DFT results

crystal & symmetry & system & method & remark & isotropic ⁴⁷Ti hyperfine coupling a [MHz] \\
\hline
rutile TiO$_2$ & P4$_2$/mnm, #136 & Mg–vacancy complex (MgTi–VO), charge -1, spin 1/2, about C1 symmetry, nucleus: Ti with 6 O at 1.88 to 2.02 Å, 2.93 Å from the atom with the most spin & PBEsol on HSE06 geometries & hardly checked against measurements for such a metal; much of the isotropic part may be the PAW potential's error; the orbital term is left out, and may be large & 1.97 \\